Computed values

calcium gallium tantalum oxide CaGaTaO₅ [#15] / HSE06, of the electrons alone, at long wavelengths / birefringence: 0.038 / refractive index: 1.907
SnMgTlCsO₄ [#129] / DFT-HSE06 / formation energy: -1.50 eV/atom
nickel iridium germanide Ni₃IrGe₄ [#6] / r²SCAN+rVV10 / formation energy: -0.31 eV/atom
MgLaCaPN₄ [#82] / DFT-r2SCAN / density: 4.59 g/cm³ / energy above competing phases: 107 meV/atom / cohesive energy: 4.98 eV/atom
La8Ti7TcSb8O48 [P312] / DFT-r2SCAN / density: 5.54 g/cm³ / energy above competing phases: 6 meV/atom / cohesive energy: 5.93 eV/atom
YCuAl [P-62m] / DFT-r2SCAN / spin polarisation of the current, negative for the minority spin: 0.00 % / lowest plasma frequency of any direction: 3.51 eV / highest plasma frequency of any direction: 4.39 eV / resistivity times mean free path: 14.9 10⁻¹⁶ Ω m² / resistivity times mean free path, along the best axis: 11.7 10⁻¹⁶ Ω m² / resistivity times mean free path, along the worst axis: 17.3 10⁻¹⁶ Ω m²
InGeI₃ [#62] / r²SCAN+rVV10 / bulk modulus: 18 GPa
lanthanum hafnium tantalum oxide LaHfTaO₆ [#19] / DFT-r2SCAN / magnetic moment: 0.00 μB/atom
Ta4Ni3IrPt4 [Pm], (100) surface, no spin / DFT-r2SCAN / surface energy: 2.35 J/m2
BaLa2O4 [R-3m], (0001) surface / r²SCAN+rVV10 / surface energy: 0.96 J/m2
calcium nickel silicide Ca₂NiSi₃ [#191] / DFT-r2SCAN / volume: 19.7 Å³/atom
Mg₃Te₂Se [#9] / HSEsol / calculated band gap: 3.13 eV
BaCu6Si2 [Cmcm] / DFT-r2SCAN / density: 6.58 g/cm³ / cohesive energy: 3.99 eV/atom / states at Fermi level: 0.292 per eV per atom
cesium barium palladium sulfide Cs₇BaPd₁₂S₁₆ [#8], (001)-oriented surface, slab: large / RPBE (remark: relaxed again to a c axis 10% longer than its try's) / adsorption energy of OOH by RPBE: 4.50 eV
CsPaO3 [Pm-3m] / r²SCAN, quasi-harmonic to first order / mean linear thermal expansion at 300 K by r2SCAN: 8.8 10⁻⁶/K / mean linear thermal expansion from 300 to 1000 K by r2SCAN: 9.5 10⁻⁶/K / mean Grüneisen parameter at 300 K by r2SCAN: 1.75 / thermal pressure coefficient at 300 K by r2SCAN: 3.67 MPa/K
lithium magnesium hafnium nitride LiMgHf₃N₄ [#160] / DFT-r2SCAN / shear modulus: 132 GPa / Young's modulus: 325 GPa
BiRh3Te2 [Cmcm] / r²SCAN+rVV10 / magnetic moment: 0.00 μB/atom
magnesium cadmium sulfide MgCd₄S₅ [#82] / DFT-HSE06 / calculated band gap: 2.59 eV
TaGeSb [P4/nmm], interstitial H / revTPSS / change of the cell's net moment with one H atom added: 0.00 μB
V₂RuAu intermetallic [#129] / DFT-r2SCAN / largest atomic moment: 1.44 μB / magnetisation: 0.00 T / size of the spin polarisation at Fermi level: 0.00 % / lead of parallel spins over the best other order: -36 meV per magnetic atom
Zn₂SiS₄ [#82] / DFT-r2SCAN / shear modulus: 33 GPa / Young's modulus: 82 GPa
WB2 [R-3m] / DFT-PBEsol / magnetic moment: 0.00 μB/atom
potassium sodium copper oxide K₄NaCuO₃ [#71] / r²SCAN+rVV10 / bulk modulus: 34 GPa
KDyP₂O₇·2H₂O [#14] / a fit to the RPA's screening (on r²SCAN's bands) / inverse range of the screening: 1.35 Å⁻¹
Ca7Mg16BeF48 [Cm] / r²SCAN0 / formation energy: -3.97 eV/atom
magnesium molybdenum nitride Mg₃MoN₄ [#217], (100)-oriented surface, slab: large / the study of adsorption in HSE06+D4 (starting from r²SCAN's structures) / adsorption energy of H by HSE06+D4: -0.75 eV
aluminum chromium oxide AlCrO₃ [#155] / DFT-HSE06 / calculated band gap: 5.08 eV
V6ReTc [I4/mmm] / DFT-r2SCAN / formation energy: -0.29 eV/atom
Sr₃BaTe₂Se₂ [#129] / HSEsol / calculated least direct gap: 2.05 eV / calculated band gap with spin-orbit coupling: 1.75 eV / density: 4.89 g/cm³ / energy above competing phases: 34 meV/atom
In₄Cd₇CuAg₄Se₁₅I [#1] / HSEsol / magnetic moment: 0.00 μB/atom
Ca₆NaCsSi₂As₂ [#10] / DFT-r2SCAN / density: 2.49 g/cm³ / cohesive energy: 3.21 eV/atom
Ba₁₁Sb₄Te₅ [#9] / r²SCAN+rVV10 / formation energy: -1.66 eV/atom